Simulation summary

Formula, Space group, System, Functional, Result
Zn3Al, "R-3m, No. 166", "+3% biaxial strain in the (0001) plane, other dimensions held", GGA-PBEsol, "density of electronic states g(E) within roughly 0.2 eV on either side of the Fermi level 0.293 states/eV per atom; ⟨v_F⟩ 13.91 10⁵ m/s; average in-plane normal stress (+ tensile, − compressive) 4.728 GPa"
hcp Sr, -, -, r2SCAN-L, density of electronic states g(E) within roughly 0.2 eV on either side of the Fermi level 1.494 states/eV per atom; ⟨v_F⟩ 2.856 10⁵ m/s
B19 PtTi, -, -2% biaxial strain in the (001) plane, HSE, "density of electronic states g(E) within roughly 0.2 eV on either side of the Fermi level 0.656 states/eV per atom; ⟨v_F⟩ 4.649 10⁵ m/s; strain-induced change in total energy 18.13 meV atom⁻¹; average in-plane normal stress (+ tensile, − compressive) -9.763 GPa"
Ga2AuCu3Ca4, "Cm, No. 8", -1% biaxial strain in the (001) plane, HSE, "density of electronic states g(E) within roughly 0.2 eV on either side of the Fermi level 0.354 states/eV per atom; strain-induced change in total energy 1.518 meV atom⁻¹; average in-plane normal stress (+ tensile, − compressive) -1.156 GPa"
VHfCa2N4, "P2/m, No. 10", -, BEEF-vdW, density of electronic states g(E) within roughly 0.2 eV on either side of the Fermi level 0.455 states/eV per atom
Mo2Co, I4/mcm, -, r²SCAN, "density of electronic states g(E) within roughly 0.2 eV on either side of the Fermi level 1.020 states/eV per atom; Drude ħω_p (rms average over x, y and z) 4.020 eV; Drude plasma frequency for light polarized in the basal plane 3.827 eV; ħω_p,c 4.380 eV; bulk resistivity × MFP, directional mean 9.191 10⁻¹⁶ Ω m²; product of resistivity and electron mean free path in the ab plane 10.07 10⁻¹⁶ Ω m²"
Mg3InN, Pm-3m, -, HSE, density of electronic states g(E) within roughly 0.2 eV on either side of the Fermi level 0.224 states/eV per atom
Pt5Mo, "Cmmm, No. 65", on the lattice of FePt5, GGA-PBEsol, density of electronic states g(E) within roughly 0.2 eV on either side of the Fermi level 1.054 states/eV per atom